Task: estimate the HSE06 result for the complex formed by Sr incorporated on the Hf sublattice and the H interstitial in HZO (HfZrO4) (No. 7) (polar orthorhombic phase, Hf and Zr in alternate (001) planes, charge 0, spin 1/2, about C1 symmetry, nucleus: Sr with 8 O at 2.30 to 3.03 Å and 1 H at 2.81 Å, part of the defect, 2.32 Å from the atom with the most spin) (remark: this charge is never the stable one; the isotropic part lacks core polarization).
Answer: principal ⁸⁷Sr hyperfine value (smallest in size) -12.9 MHz, principal ⁸⁷Sr hyperfine value (middle in size) -12.9 MHz and principal ⁸⁷Sr hyperfine value (largest in size) -34.4 MHz

Q: What does HSE06 give for Sn on Hf's site next to Sr on Hf's site in monoclinic HfO2 (P21/c) (charge -1, spin 1/2, about C1 symmetry, nucleus: Sr with 7 O at 2.27 to 2.52 Å, part of the defect, 4.45 Å from the atom with the most spin) (remark: this charge is never the stable one; the isotropic part lacks core polarization)?
A: The principal ⁸⁷Sr hyperfine value (smallest in size) is -8.24 MHz, the principal ⁸⁷Sr hyperfine value (middle in size) is -8.26 MHz and the principal ⁸⁷Sr hyperfine value (largest in size) is -18.7 MHz.